Computed values

BaSr2Tl3S3Cl3 (space group Cm); optPBE-vdW; E<sub>f</sub> -1.8 eV/atom
CsRb2CeCl6 (space group R3, No. 146); GGA-PBEsol; E<sub>f</sub> -2.1 eV/atom
trigonal HgMg<sub>3</sub>STe<sub>3</sub> (space group P3m1); r²SCAN+rVV10; E<sub>f</sub> -0.9 eV/atom
hexagonal NaGeP (space group P6<sub>3</sub>mc); revTPSS; E<sub>f</sub> -0.3 eV/atom
tetragonal K<sub>2</sub>InH<sub>5</sub> (space group P4/mmm); HSE; E<sub>f</sub> -0.1 eV/atom
orthorhombic Ag<sub>2</sub>GeTe<sub>2</sub>S (space group Cmc2<sub>1</sub>); r²SCAN; E<sub>f</sub> -0.1 eV/atom
hexagonal CaYPt<sub>4</sub>In<sub>2</sub> (space group P-6m2); PET-OMat-S (machine-learned potential); E<sub>f</sub> -0.8 eV/atom
tetragonal SrBaSi (space group P4<sub>2</sub>/mmc); PET-OMat-S (machine-learned potential); E<sub>f</sub> -0.3 eV/atom
hexagonal NaBeAs (space group P-6m2); MACE-MPA-0 (machine-learned potential); E<sub>f</sub> -0.4 eV/atom
tetragonal YGa<sub>2</sub>Ge<sub>2</sub> (space group I4/mmm); BEEF-vdW (remark: doubtful: it includes the strain energy of another functional's geometry); E<sub>f</sub> -0.2 eV/atom
rhombohedral InAl<sub>5</sub>N<sub>4</sub>P<sub>2</sub> (space group R3); GGA-PBEsol; E<sub>f</sub> -0.8 eV/atom
monoclinic TaSi<sub>4</sub>C<sub>5</sub> (space group Cm); GGA-PBEsol; E<sub>f</sub> 0.6 eV/atom
monoclinic AsPS<sub>3</sub> (space group Pc); r²SCAN+D3(BJ)-ATM; E<sub>f</sub> -0.2 eV/atom
tetragonal Ag<sub>2</sub>MgSiO<sub>4</sub> (space group I-42m); N12; E<sub>f</sub> -1.7 eV/atom
rhombohedral thallium lead iodide (space group R-3); GGA-PBEsol; E<sub>f</sub> -0.8 eV/atom
tetragonal BaHfRuAs<sub>2</sub> (space group I-4m2); GGA-PBEsol; E<sub>f</sub> -0.8 eV/atom
monoclinic Cu<sub>2</sub>CdSiSSe<sub>3</sub> (space group Cm); HSE; E<sub>f</sub> -0.6 eV/atom
tetragonal ZrTaNb<sub>2</sub>N<sub>4</sub> (space group P4mm); r²SCAN; E<sub>f</sub> -1.3 eV/atom
Y4SiSeS2 (space group P2/m); rSCAN (remark: doubtful: it includes the strain energy of another functional's geometry); E<sub>f</sub> -1.9 eV/atom
monoclinic Zn<sub>3</sub>Hg<sub>3</sub>Se<sub>2</sub>S<sub>4</sub> (space group Cm); HSE; E<sub>f</sub> -0.6 eV/atom
orthorhombic Sn<sub>3</sub>Si (space group Pmma); HSE; E<sub>f</sub> 0.1 eV/atom
monoclinic MgZnSn<sub>2</sub>Se<sub>3</sub>Te (space group Cm); LDA; E<sub>f</sub> -0.5 eV/atom
AlSe (space group P63/mmc); HSE06+D3(BJ) (remark: doubtful: it includes the strain energy of another functional's geometry); E<sub>f</sub> -0.5 eV/atom
monoclinic CsRb<sub>2</sub>Ir<sub>3</sub>Te<sub>6</sub> (space group Cm); GGA-PBEsol; E<sub>f</sub> -0.5 eV/atom